amorphous In-Zn-O with In:Zn = 1:2, O atom (bonded to 2 In and 2 Zn at 2.04 to 2.15 Å), melt-quench model no. 3, without defects by HSE06 on r2SCAN geometries (remark: such values missed their lab check; a learned potential made the glass) => ¹⁷O quadrupolar coupling constant C_Q 1.61 MHz
amorphous Ga-Zn-O with Ga:Zn = 2:1, O atom (bonded to 2 Ga and 1 Zn; 2.88 Å from the defect) at an O vacancy holding one H (charge -1; as H on metal; the missing O was bonded to 3 Ga; nearest metals Ga at 1.5 Å, Ga at 2.0 Å, Zn at 2.7 Å, Ga at 2.8 Å and Zn at 3.4 Å) by HSE06 on r2SCAN geometries (remark: such values missed their lab check; a learned potential made the glass; metals trap two of the electrons) => ¹⁷O quadrupolar coupling constant C_Q 4.66 MHz
amorphous In-Ga-O with In:Ga = 2:1, O atom (bonded to 4 In at 2.07 to 2.39 Å), melt-quench model no. 8, without defects by HSE06 on r2SCAN geometries (remark: such values missed their lab check; a learned potential made the glass) => ¹⁷O quadrupolar coupling constant C_Q 1.07 MHz
amorphous In-Ga-O with In:Ga = 1:1, O atom (neighbours Ga at 1.85 Å (which has 5 O), Ga at 1.97 Å (4 O), In at 2.17 Å (5 O), In at 2.54 Å (6 O); 2.48 Å from the defect) at an O vacancy holding two H (charge 0; as two H on metals; the missing O was bonded to 2 In and 2 Ga; nearest metals Ga at 2.2 Å, Ga at 2.2 Å, In at 2.3 Å, In at 2.8 Å and In at 3.4 Å) by r²SCAN (remark: such values missed their lab check; a learned potential made the glass; the sign means little, as η is near 1) => ¹⁷O quadrupolar coupling constant C_Q -1.87 MHz, quadrupole asymmetry parameter η 0.98